Computed values

r2SCAN+rVV10 predicts that AlCrO₃ [R3̄] has a splitting between the top two valence bands at the VBM of 0.09 eV, a minimum energy separation to the next conduction band for states near the CBM of 0.02 eV and a closest approach in energy of the top valence band to the next lower band around the VBM of 0.00 eV.

r2SCAN+rVV10 gives Ca₃PbSe₄ [I4/mmm] a splitting between the top two valence bands at the VBM of 1.30 eV, a minimum energy separation to the next conduction band for states near the CBM of 0.15 eV, a closest approach in energy of the top valence band to the next lower band around the VBM of 1.21 eV, an absolute CBM offset between spin channels of 0.00 eV, a magnitude of the exchange splitting of the valence band edge of 0.00 eV and a mean effective mass m* of the heavier charge carrier of 0.21 m0.

r2SCAN+rVV10 gives KCaIBr2 [Cmcm] a splitting between the top two valence bands at the VBM of 0.16 eV, a minimum energy separation to the next conduction band for states near the CBM of 0.06 eV, a closest approach in energy of the top valence band to the next lower band around the VBM of 0.00 eV, an absolute CBM offset between spin channels of 0.00 eV, a magnitude of the exchange splitting of the valence band edge of 0.00 eV and a mean effective mass m* of the heavier charge carrier of 1.23 m0.

r²SCAN gives LiAl₇Si₂N₁₀ [Pca2₁] a splitting between the top two valence bands at the VBM of 0.01 eV, a minimum energy separation to the next conduction band for states near the CBM of 0.33 eV, a closest approach in energy of the top valence band to the next lower band around the VBM of 0.00 eV, an absolute CBM offset between spin channels of 0.00 eV and a magnitude of the exchange splitting of the valence band edge of 0.00 eV.